Computed values

With r2SCAN meta-GGA, we obtain for Ti2Pt2In (space group P42/mnm) (remark: metallic, and in good metals electrons carry most of the heat) a K/μ of 3.15, a longitudinal speed of sound of 4.58 km/s, a sound velocity v$_T$ (shear mode) of 2.16 km/s, a mean sound speed of 2.44 km/s, a Debye temperature T$_D$ of 281 K and a κ$_{ph}$,min of 0.75 W/m·K.

Calculations on K$_2$AgAuO$_4$ (space group Amm2, No. 38) with r2SCAN meta-GGA yield a ⟨q$_{Bader}$⟩(K) of 0.86 e, a ⟨q$_{Bader}$⟩(Ag) of 1.11 e, a ⟨q$_{Bader}$⟩(Au) of 1.07 e and a ⟨q$_{Bader}$⟩(O) of -0.98 e.